{"compound": "monoclinic W2ScCuO8", "space_group": "C2/c", "method": "r2SCAN", "volume per atom [A^3/atom]": 11.4}
{"compound": "cubic cesium hexaiodotellurate(IV)", "space_group": "Fm-3m", "method": "r2SCAN", "total magnetic moment per atom [Bohr magnetons per atom]": 0.00}
{"compound": "cubic In3Mg", "space_group": "Pm-3m", "method": "r2SCAN+rVV10", "average surface energy of the equilibrium crystal shape [J m⁻²]": 0.60, "Wulff area fraction of the main facet family [%]": 43, "Wulff shape flatness": 1, "elongation of the equilibrium morphology": 1, "sphericity of the Wulff shape": 0.96, "E_form (5 nm NP) [eV per atom]": 0.041}
{"compound": "hexagonal dicobalt boride", "space_group": "P6222", "method": "r2SCAN", "formation energy [eV per atom]": -0.18}
{"compound": "trigonal Zn2Mg2Ba2B3As4N3", "space_group": "P321", "method": "r2SCAN", "bulk elastic modulus [GPa]": 50}
{"compound": "monoclinic GaCs3Se3", "space_group": "C2/m", "method": "r2SCANh", "total magnetic moment per atom [Bohr magnetons per atom]": 0.00}
{"compound": "rhombohedral Ca4Sr2OF10", "space_group": "R-3m", "method": "r2SCAN", "total magnetic moment per atom [Bohr magnetons per atom]": 0.00}
{"compound": "orthorhombic HfPbO4", "space_group": "P21212", "method": "HSE06", "theoretical Eg^dir [eV]": 2.82}
{"compound": "tetragonal Rh5NaP3", "space_group": "P4/nmm", "method": "r2SCAN", "volume per atom [A^3/atom]": 15.1}
{"compound": "Cr2MoO6", "space_group": "P42/mnm", "method": "r2SCAN+U", "O₂ evolution overvoltage [V]": 0.64, "Gibbs free energy change for converting adsorbed OH to adsorbed O [eV]": 1.07, "ΔG_OH* [eV]": 1.04, "unsigned offset of the step free energy ΔG(OH → O) from 1.6 eV [eV]": 0.53}
{"compound": "orthorhombic NiMg2LiO4", "space_group": "Cmce", "method": "r2SCAN+U", "shear modulus [GPa]": 118, "E-modulus [GPa]": 282}
{"compound": "rhombohedral Sc2AuLi2O4Cl", "space_group": "R-3m", "method": "r2SCAN", "crystallographic density Dx [g/cm^3]": 5.30, "ΔE vs. competing phases [meV/atom]": 80, "cohesive energy (E_coh) [eV per atom]": 5.35}